crystal & system & theory & remark & r(N-H) [angstrom] & r(N-C) [angstrom] & r(N-Zr) [angstrom] & vertical distance above the highest heavy atom of the adsorbate-free surface [angstrom] \\
\hline
β-Si₃N₄ (0001) with surface densities of 6.0 nm⁻² for OH and 6.0 nm⁻² for NH & N atom (in C11H24N3Zr; bonded to H, 2 C and Zr) of reacted ZrCp(NMe2)3 (turned into C11H24N3Zr (with H from the slab, on O)), coverage 0.67 per nm² & r2SCAN+rVV10 & the surface is metastable, as it has a lower form; other products may be lower & 1.02 & 1.47 & 2.52 & 2.1 \\